trigonal Ga$_2$InPAs$_2$ in P3m1, biaxially strained by +1.5% in the (0001) plane
functional: HSE06
a-axis length: 4.126 Å
c: 19.84 Å
ρ: 4.938 g/cm³
average nearest-neighbour interatomic distance: 2.461 Å
minimum distance from As to its nearest neighbors: 2.462 Å
distance from arsenic to the furthest atom in its first coordination sphere: 2.635 Å

hexagonal SbCl$_5$ in P6$_3$/mmc, at 0.5 gigapascals
functional: vdW-DF-cx
electron effective mass: 0.47 m_e